- interstitial O2 molecule in amorphous In-Ga-Zn oxide (In:Ga:Zn = 10:1:1), site beside a cavity, triplet O2 when q = 0, metal-bonded through only one O, O–In bond length 2.43 Å: DFT-r2SCAN (remark: a learned potential made the glass; not checked against measurements, and a related check on crystals missed; one site in one model) correlation energy U 0.31 eV
- O-site N in amorphous In-Zn mixed oxide ([In]:[Zn] = 1:3), site: O, original first shell: 3 Zn at 1.95/1.98/2.01 Å + 1 In at 2.22 Å: DD-PBE0 (remark: a learned potential made the glass; not checked against measurements, and a related check on crystals missed; a single hole may be bound too weakly; one site in one model) correlation energy U -0.18 eV